First-principles data

Task: estimate the PBEsol ΔSCF on r²SCAN+rVV10 geometries result for a surface N atom (bonded to 5 Ti, and to Ta of the adsorbate; 0.1 Å above the adsorbate-free surface's top heavy atom) beside intact adsorbed TaCl5 on bare TiN(100) surface (coverage 0.86 per nm²) (remark: its lab check passed, but had no case like this).
Answer: E_B(N 1s) (E_F = 0, calibrated to one experimental line) 397.99 eV and E_B(N 1s) − E_B(substrate N 1s) 0.56 eV

Task: estimate the PBEsol ΔSCF on r²SCAN+rVV10 geometries result for an N atom (bonded to 2 C and Si) of intact adsorbed SiMe2(NMe2)2 on clean (001) face of TiSi2 in the C54 structure (coverage 0.64 per nm²) (remark: its lab check passed, but had no case like this; the thin slab distorts; the surface is metastable, as it has a lower form; the hole is probably overscreened in this small cell).
Answer: E_B(N 1s) (E_F = 0, calibrated to one experimental line) 399.60 eV

Q: What does RPBE ΔSCF on r²SCAN+rVV10 geometries give for an N atom (in C6H14NSi; bonded to 2 C and Si) of reacted SiH3(NiPr2) (split into C6H14NSi (on Ru) and 3 × H (on Ru)) on bare Ru(0001) surface (coverage 0.99 per nm²) (remark: its lab check passed, but had no case like this; other products may be lower)?
A: The E_B(N 1s) (E_F = 0, calibrated to one experimental line) is 397.85 eV.

Task: estimate the PBEsol ΔSCF on r²SCAN+rVV10 geometries result for a surface N atom (bonded to H and Si, and to Hf of the adsorbate; accepting an H bond from N; 0.1 Å above the adsorbate-free surface's top heavy atom) beside the adsorbed product of the step N-Hf(NEtMe)3* + NH3 → N-Hf(NH2)(NEtMe)2* + HNEtMe (earlier: Hf(NEtMe)4 binds at N-H and loses NEtMe as HNEtMe) on β-Si3N4(0001) with 6.0 NH2 and 6.0 NH per nm² (coverage 0.67 per nm²) (remark: its lab check passed, but had no case like this; the product may have lower forms).
Answer: N 1s core-electron binding energy (CEBE) from the adsorbate-free substrate's vacuum level on a scale anchored to one measured line 400.42 eV and E_B(N 1s) − E_B(substrate N 1s) -0.13 eV

Task: estimate the PBEsol ΔSCF on r²SCAN+rVV10 geometries result for an N atom (in C8H20HfN2; bonded to 2 C and Hf) of the adsorbed product of the step O-H* + O-Hf(NEt2)3* → (O)2Hf(NEt2)2* + HNEt2 (earlier: Hf(NEt2)4 binds at O-H and loses NEt2 as HNEt2) on hydroxylated monoclinic HfO2(-111), with 2.3 terminal OH and 2.3 bridging OH per nm² (coverage 0.76 per nm²) (remark: its lab check passed, but had no case like this; the product may have lower forms).
Answer: N 1s core-electron binding energy (CEBE) from the adsorbate-free substrate's vacuum level on a scale anchored to one measured line 402.53 eV

Task: estimate the HSE06 ΔSCF on r²SCAN+rVV10 geometries result for an N atom (in C6H18HfN3; bonded to 2 C and Hf; one of 3 alike) of the adsorbed product of the step O-H* + Hf(NMe2)4 → O-Hf(NMe2)3* + HNMe2 on Si0.5Ge0.5(100) surface with OH bound to the Si atom and H to the Ge atom of each dimer, on alternating sides of the row (coverage 0.82 per nm²) (remark: its lab check passed, but had no case like this; one random arrangement of the alloy; the product may have lower forms).
Answer: N 1s core-electron binding energy (CEBE) from the adsorbate-free substrate's vacuum level on a scale anchored to one measured line 402.46 eV

Task: estimate the r²SCAN ΔSCF on r²SCAN+rVV10 geometries result for an N atom (bonded to 2 C and Al; one of 2 alike) of intact adsorbed Al(NMe2)3 on amorphous Al2O3 with 7.2 OH per nm² (coverage 0.90 per nm²) (remark: its lab check passed, but had no case like this; one small patch, and a learned potential made the glass; the surface is metastable, as it has a lower form; at best metastable, as a reacted form is lower; a bond of the surface opens).
Answer: N 1s core-electron binding energy (CEBE) from the adsorbate-free substrate's vacuum level on a scale anchored to one measured line 402.70 eV

Q: What does PBEsol ΔSCF on r²SCAN+rVV10 geometries give for an N atom (in N2; bonded to N, and to Co of the surface) of reacted N2O (split into N2 (on Co) and O (on Si)) on clean Si-Co-Si trilayer-terminated CoSi2(111) (coverage 0.91 per nm²) (remark: its lab check passed, but had no case like this; other products may be lower)?
A: The E_B(N 1s) (E_F = 0, calibrated to one experimental line) is 400.09 eV.

Q: What does r²SCAN ΔSCF on r²SCAN+rVV10 geometries give for an N atom (in H3N2; bonded to 2 H and N, and to Mo of the surface) of the adsorbed product of the step N2H4 → NHNH2* + H* (N2H4 dissociates at a bond to H) on bare Mo(110) surface (coverage 0.89 per nm²) (remark: the product may have lower forms)?
A: The E_B(N 1s) (E_F = 0, calibrated to one experimental line) is 400.50 eV.

Task: estimate the r²SCAN ΔSCF on r²SCAN+rVV10 geometries result for an N atom (in C7H12HfN; bonded to 2 C and Hf; accepting an H bond from O) of the adsorbed product of the step O-Hf(C5H5)(NMe2)2* + H2 → O-HfH(C5H5)(NMe2)* + HNMe2 (earlier: HfCp(NMe2)3 binds at O-H and loses NMe2 as HNMe2) on low-cristobalite SiO2 (101) facet terminated by single silanols at 4.9/nm² (coverage 0.61 per nm²) (remark: its lab check passed, but had no case like this; the product may have lower forms).
Answer: N 1s core-electron binding energy (CEBE) from the adsorbate-free substrate's vacuum level on a scale anchored to one measured line 403.74 eV

Task: estimate the HSE06 ΔSCF on r²SCAN+rVV10 geometries result for an N atom (in C9H24HfN3; bonded to 2 C and Hf) of the adsorbed product of the step Hf(NEtMe)4 → Hf(NEtMe)3* + NEtMe* on pristine wurtzite ZnO(10-10) (coverage 0.75 per nm²) (remark: its lab check passed, but had no case like this; the product may have lower forms).
Answer: N 1s core-electron binding energy (CEBE) from the adsorbate-free substrate's vacuum level on a scale anchored to one measured line 402.84 eV

Q: What does PBEsol ΔSCF on r²SCAN+rVV10 geometries give for an N atom (bonded to 2 C) of gaseous imidazole (isolated molecule)?
A: The vacuum-referenced N 1s core-level binding energy calibrated against one experimental peak is 404.44 eV and the E_B(N 1s) − E_B(N 1s of N bonded to 3 H in gas-phase NH3) is -1.08 eV.

Task: estimate the PBEsol ΔSCF on r²SCAN+rVV10 geometries result for an N atom (in C3H9AlN; bonded to 3 C and Al) of reacted AlH3(NMe3) (split into C3H9AlN (on Ir) and 3 × H (on Ir)) on bare Ir(111) surface (coverage 0.98 per nm²) (remark: its lab check passed, but had no case like this; other products may be lower; the hole is probably overscreened in this small cell).
Answer: E_B(N 1s) (E_F = 0, calibrated to one experimental line) 402.38 eV

Q: What does PBEsol ΔSCF on r²SCAN+rVV10 geometries give for an N atom (bonded to N) of intact adsorbed N2 on clean (010) face of orthorhombic NiSi (Pnma, shortest axis b) (coverage 0.89 per nm²) (remark: its lab check passed, but had no case like this; the thin slab distorts; the surface is metastable, as it has a lower form)?
A: The E_B(N 1s) (E_F = 0, calibrated to one experimental line) is 399.53 eV.

Task: estimate the HSE06 ΔSCF result for an added N atom (bonded to 2 Si at 1.63 Å with an angle of 140°; 0.1 Å into the Si0.5Ge0.5 from the interface) at an O vacancy with added N (charge -1; 0.1 Å into the Si0.5Ge0.5 from the interface) in a stack of SiO2 on Si0.5Ge0.5(001) strained to Si (remark: atoms' shifts narrowly missed their lab check; one small model of the interface; the alloy is an ordered stand-in; includes a wider rearrangement of the stack; atoms move off their sites).
Answer: E_B(N 1s) vs. Si0.5Ge0.5 VBM, calibrated on one measured line 394.76 eV

Task: estimate the HSE06 ΔSCF on r²SCAN+rVV10 geometries result for AlN(10-10) with 1 ML of NH2 on Al and 1 ML of H on N (1 ML = one per top-layer atom of that element) (remark: its lab check passed, but had no case like this).
Answer: interior N 1s BE (depth ≈ 6 Å, vs. E_vac, one-point calibration to experiment) 400.94 eV

Task: estimate the r²SCAN ΔSCF on r²SCAN+rVV10 geometries result for an N atom (bonded to 2 C and Si; accepting an H bond from O) of intact adsorbed SiH(NMe2)3 on amorphous InGaZnO4 with 6.9 OH per nm² (coverage 0.86 per nm²) (remark: its lab check passed, but had no case like this; one small patch, and a learned potential made the glass; the surface is metastable, as it has a lower form; at best metastable, as a reacted form is lower).
Answer: N 1s core-electron binding energy (CEBE) from the adsorbate-free substrate's vacuum level on a scale anchored to one measured line 403.30 eV

Q: What does RPBE ΔSCF on r²SCAN+rVV10 geometries give for an N atom (bonded to 2 C and Hf, and to Al of the surface) of intact adsorbed HfCp(NMe2)3 on bare NiAl(110) surface (coverage 1.08 per nm²) (remark: its lab check passed, but had no case like this; the hole is probably overscreened in this small cell)?
A: The E_B(N 1s) (E_F = 0, calibrated to one experimental line) is 398.84 eV.

Task: estimate the HSE06 ΔSCF on r²SCAN+rVV10 geometries result for an N atom (bonded to N, and to Si of the surface) of intact adsorbed N2O on unpassivated silicon (100) in the p(2×2) tilted-dimer structure (coverage 0.85 per nm²) (remark: at best metastable, as a reacted form is lower; less sure, as electrons probably drifted into a level that the hole pulls down).
Answer: N 1s core-electron binding energy (CEBE) from the adsorbate-free substrate's vacuum level on a scale anchored to one measured line 402.43 eV

Q: What does HSE06 ΔSCF on r²SCAN+rVV10 geometries give for an N atom (bonded to 2 C and Al; one of 3 alike) of gaseous tris(dimethylamido)aluminium (Al(NMe2)3) (isolated molecule) (remark: its lab check passed, but lacked some of these elements)?
A: The vacuum-referenced N 1s core-level binding energy calibrated against one experimental peak is 403.45 eV and the E_B(N 1s) − E_B(N 1s of N bonded to 3 H in gas-phase NH3) is -2.07 eV.

Task: estimate the PBEsol ΔSCF on r²SCAN geometries result for an N atom (bonded to 1 Hf at 2.20 Å and 5 Ta at 2.25 to 2.40 Å; in the electrode's outer plane) in a stack of monoclinic HfO2(001) film with TaN(001) top and bottom electrodes (remark: atoms' shifts narrowly missed their lab check; one small model of the interface; the stack has a lower, rebuilt form).
Answer: E_B(N 1s) relative to E_F, calibrated to one measured peak 398.26 eV, ΔE_B(N 1s) relative to the mean line inside the electrode 0.25 eV, initial-state shift ΔE_B of the N 1s level relative to its mean in the interior of the electrode 0.19 eV and final-state contribution to the N 1s core-level shift relative to the mean line inside the electrode 0.06 eV

Q: What does PBEsol ΔSCF on r²SCAN geometries give for the mean line of the regular N atoms inside the electrode in a stack of TiN(111)/o-Hf0.5Zr0.5O2/TiN(111) capacitor (remark: one small model of the interface)?
A: The E_B(N 1s) relative to E_F, calibrated to one measured peak is 397.32 eV.